DFT results

Task: estimate the GLLB-SC result for GeSn₂N₄ (Pm) (remark: doubtful).
Answer: hole mass (harmonic mean over directions) 2.045 m_e

Task: estimate the PBEsol result for ordered Mg₀.₅Zn₀.₅Se (R3̄m) (remark: doubtful).
Answer: hole mass (harmonic mean over directions) 0.526 m_e

Task: estimate the PBEsol result for InNaTe₂ (I4/mcm).
Answer: hole mass (harmonic mean over directions) 0.458 m_e

Q: What does r2SCAN give for ZrPtS4 (Imma)?
A: The hole mass (harmonic mean over directions) is 0.795 m_e.

Q: What does LDA+U give for ordered SrHf₀.₅Ti₀.₅O₃ (I4/m) (remark: doubtful)?
A: The hole mass (harmonic mean over directions) is 1.736 m_e.

Task: estimate the rev-vdW-DF2 result for SnRbCsBr₄Cl₂ (I4̄m2) (remark: doubtful).
Answer: hole mass (harmonic mean over directions) 1.247 m_e

Q: What does PBE give for Sn4SeS7 (R3m) (remark: doubtful)?
A: The hole mass (harmonic mean over directions) is 0.813 m_e.

Q: What does optB86b-vdW give for ordered Ba₀.₅Ca₀.₅WO₄ (I4̄) (remark: doubtful)?
A: The hole mass (harmonic mean over directions) is 2.426 m_e.